We ran HSE06 on Na2AgBi (space group Cmcm) and found that its calculated Eg (direct) is 1.02 eV.

When RbLiSnO2 (space group C2/m) is calculated with HSE06, the calculated Eg (direct) is 3.11 eV.

When YAuO2 (space group R-3m) is calculated with HSE06, the calculated Eg (direct) is 3.60 eV, the calculated fundamental gap including spin–orbit effects is 3.32 eV, the ρ is 8.02 g cm⁻³ and the energy above the lowest-energy combination of other phases is 30 meV atom⁻¹.

When Tl2Bi2MgTe5 (space group P3m1) is calculated with HSE06, the calculated Eg (direct) is 1.03 eV.

We ran PBEsol on scheelite samarium orthovanadate (remark: 4f levels left out) and found that its calculated Eg (direct) is 2.92 eV.

We ran HSE06 on lutetium oxide iodide (space group Pmmn) and found that its calculated Eg (direct) is 4.76 eV.

We ran r2SCAN on Mg3Sc2Ge3O12 (space group Ia-3d) and found that its calculated Eg (direct) is 4.25 eV.

We ran HSE06 on Na2MgO2 (space group Pnma) and found that its calculated Eg (direct) is 3.75 eV.

When Ba3In2O5Cl2 (space group I213) is calculated with HSE06, the calculated Eg (direct) is 4.26 eV.

When BeNiF6 (space group R-3) is calculated with HSE06, the calculated Eg (direct) is 3.75 eV and the ρ is 4.00 g cm⁻³.

When CsHfOF3 (space group Pmmm) is calculated with HSE06, the calculated Eg (direct) is 6.08 eV.

We ran HSE06 on gamma-In2S3 (space group P-3m1) and found that its calculated Eg (direct) is 1.90 eV. When In2S3 (β, I41/amd) is measured, the smallest direct gap is 2.0 eV (300 K, optical).

We ran r2SCAN on potassium triniobate (space group Cmcm) and found that its calculated Eg (direct) is 3.24 eV.

When CuBe2BS4 (space group Pmc21) is calculated with HSE06, the calculated Eg (direct) is 3.75 eV.

When LaInOI2 (space group P4/nmm) is calculated with HSE06, the calculated Eg (direct) is 2.25 eV.

We ran r2SCAN on hafnium titanate (space group Pnc2) and found that its calculated Eg (direct) is 3.61 eV.

When NaLaMgH6 (space group P3) is calculated with r2SCAN+rVV10, the calculated Eg (direct) is 3.64 eV.

When K2Ga2As2O7 (space group P-31c) is calculated with HSE06, the calculated Eg (direct) is 5.37 eV.

We ran HSE06 on CsBTeS (space group C2/m) and found that its calculated Eg (direct) is 2.59 eV.

We ran HSE06 on LaHI2 (space group P63/mmc) and found that its calculated Eg (direct) is 4.06 eV.

When CsInF4 (space group P4/mmm) is calculated with HSE06, the calculated Eg (direct) is 7.17 eV.

When zirconium(IV) bromide (space group I-42m) is calculated with r2SCAN+rVV10, the calculated Eg (direct) is 3.97 eV.

When CdSnTeO6 (space group P312) is calculated with HSE06, the calculated Eg (direct) is 3.77 eV, the ρ is 6.48 g cm⁻³ and the energy above the lowest-energy combination of other phases is 22 meV atom⁻¹.

When Mg2CuCd2P3 (space group Imm2) is calculated with r2SCAN, the calculated Eg (direct) is 0.59 eV.